optB88-vdW//rev-vdW-DF2 predicts that the reaction TiCpCl2* → TiCpCl* + Cl* on Si-terminated C49-TiSi2(021) (axes a < c < b) (remark: this method puts whole depositions too far uphill; the surface itself rearranges) has a reaction energy with each species adsorbed separately of -0.02 eV.
RPBE//r²SCAN+rVV10 predicts that the reaction N-H* + AlMe2(OiPr) → N-AlMe(OiPr)* + CH4 (first ligand exchange) on AlN(10-10) with NH2 on every surface Al and H on every surface N, one per atom (0.93 nm² cell) (remark: not checked against measurements; other bonds change too) has an energy of reaction between isolated reactants and isolated products of -1.36 eV, an energy of the adsorbed products relative to the separated reactants, before desorption of -1.23 eV and an energy needed to release the adsorbed product into the gas phase of -0.13 eV.
rev-vdW-DF2//r²SCAN+rVV10 gives the etch step *AgBr + *Br → AgBr2(g) (the Ag is an adatom, and takes Br from the terrace) on Ag(111) at a terrace loading of 3.5 Br/nm² (1.15 nm² cell) (remark: not checked against measurements; another form of the site takes a further ligand with no barrier) a ΔE to the adsorbed final state, prior to desorption of -0.03 eV and a reaction energy with the product kept adsorbed in its lowest-energy geometry found of -0.34 eV.
RPBE//rev-vdW-DF2 gives the reaction Ru(EtCp)(dmpd)* + O* → Ru(EtCp)* + CH3C(CH2)CHC(CH3)CH2O* on Ru(0001) (dmpd: 2,4-dimethylpentadienyl) (remark: this method puts whole depositions too far uphill; an adsorbed state has a lower form, perhaps behind a barrier) a reaction energy with each species adsorbed separately of -0.97 eV.
RPBE//rev-vdW-DF2 gives the reaction COOH* → CO* + OH* on Si-terminated CoSi2(111) (remark: not checked against measurements) a reaction energy with each species adsorbed separately of -0.90 eV.
optB88-vdW//rev-vdW-DF2 gives the decomposition of surface-bound SiCl2(CH3)2 to surface-bound SiCl(CH3)2 and chlorine adatom on W(110) (remark: not checked against measurements) a reaction energy with each species adsorbed separately of -1.74 eV.
RPBE//rev-vdW-DF2 gives the reaction SiCH3* → CH3* + Si* on Si-terminated TiSi(210) (axes b < c < a) (remark: not checked against measurements) a reaction energy with each species adsorbed separately of 0.36 eV.
rev-vdW-DF2//r²SCAN+rVV10 predicts that the etch step *TiBr + *Br → TiBr2(g) (the Ti is an adatom, and takes Br from the terrace) on Ti(0001) at a terrace loading of 3.4 Br/nm² (1.19 nm² cell) (remark: not checked against measurements; its electronic state is in doubt; r2SCAN+rVV10's magnetism here may be an artefact; the open-shell product is less sure) has a ΔE_rxn (to separated products) of 5.16 eV and an energy of the desorbed gaseous product relative to its adsorbed state of 5.12 eV.